Al8Au2Cu2Ca in C2/m, monoclinic by GGA-PBEsol => atomic volume 16.1 A^3/atom
CuPd2Zr in Pmmn, orthorhombic by r²SCAN+rVV10 => atomic volume 15.4 A^3/atom
Al2InGaP3Sb in Amm2 by r²SCAN+rVV10+SOC => atomic volume 23.5 A^3/atom
W2SrBaO8 in I-4, tetragonal by GGA-PBEsol => atomic volume 15.5 A^3/atom
Ti4Ru2Fe4Ir2Zn3Ga in Fmm2 by GGA-PBEsol => atomic volume 13.0 A^3/atom
K4ThSe4 in P-1 by HSE => atomic volume 37.4 A^3/atom
Sb2InSe4Cl in P-1, triclinic by PET-OMAD-S (machine-learned potential) => atomic volume 24.6 A^3/atom
Zn4SSeTe2 in I-42m, tetragonal by PET-MAD-S 1.6 (machine-learned potential) => atomic volume 24.7 A^3/atom
ordered Si0.5Ge0.5C in Pmn21, orthorhombic by GGA-PBEsol => atomic volume 11.6 A^3/atom
ZnLa2Ca in Immm, orthorhombic by PET-OMat-S (machine-learned potential) => atomic volume 32.1 A^3/atom
PdLi2Br6 in P-31m, trigonal by HSE06+D3 => atomic volume 26.2 A^3/atom
Nb6AlSi2C3 in Cmcm by MS0 => atomic volume 14.0 A^3/atom
Zn3SSe2 in Cc by HSE => atomic volume 22.0 A^3/atom
Al4Pt2Mn in R-3m, rhombohedral by GGA-PBEsol => atomic volume 14.9 A^3/atom
La3IrPd2Sn3 in P-62m by GGA-PBEsol => atomic volume 22.9 A^3/atom
Co2Fe3Mn9Ge2 in Pm, monoclinic by MACE-MPA-0 (machine-learned potential) => atomic volume 11.8 A^3/atom
Zn2CuAg in I-4m2, tetragonal by GGA-PBEsol => atomic volume 13.8 A^3/atom
Mg2HfZr3In2 in Fmmm by GGA-PBEsol => atomic volume 21.0 A^3/atom
PtRuW2 in I4/mmm, tetragonal by r²SCAN => atomic volume 14.9 A^3/atom
HgBe3Te3S in R3m, rhombohedral by r²SCAN => atomic volume 23.3 A^3/atom
In3Rh2La3 in P-62m, hexagonal by GGA-PBEsol => atomic volume 24.7 A^3/atom
orthorhombic Al6Mn by GGA-PBEsol => atomic volume 15.1 A^3/atom
Cr6ScGe6 in P6/mmm, hexagonal by r²SCAN => atomic volume 13.8 A^3/atom
Ag5Au3O8 in P-1 by r²SCAN => atomic volume 15.1 A^3/atom